Simulation summary

ωB97M-V/SMD//B3LYP-D4 with no outer waters run on aqueous species In(C₆H₅O)(H₂O)₅²⁺, octahedral, singlet, ligand bound by 1 phenolic O; ligand, in any protonation state: phenolate finished: Wiberg bond order from In to the ligand's phenolic O = 0.52, lowest Wiberg bond order from In to water = 0.30, highest Wiberg bond order from In to water = 0.31